With LDA, we obtain for NbN (space group P6̄2m) a formation energy of -1.5 eV per atom. Measurements on NbN (phase not stated) find a formation enthalpy of -56.2 kcal/mol (298 K).

With PBEsol, we obtain for Pb₂Ti₃S₂ (space group R3̄m) a formation energy of -0.7 eV per atom.

Calculations on TaVN2 (space group Amm2) with MACE-MPA-0 (machine-learned potential) yield a formation energy of -1.0 eV per atom.

Calculations on Al₂Fe₁₅Eu₂C₃ (space group R3̄m) with PBE+U yield a formation energy of 0.0 eV per atom.

With SevenNet-0 (machine-learned potential), we obtain for Ca₃GeP (space group Pm3̄m) a formation energy of -0.7 eV per atom.

Calculations on a 2D sheet of Sn₂SbPCl₂ with PBEsol yield a formation energy of -0.3 eV per atom.

With PBE, we obtain for HfZnO₃ (space group R3c) (remark: doubtful: it includes the strain energy of another functional's geometry) a formation energy of -2.7 eV per atom.

With r2SCAN, we obtain for ZnCd₅O₆ (space group Amm2) a formation energy of -1.2 eV per atom.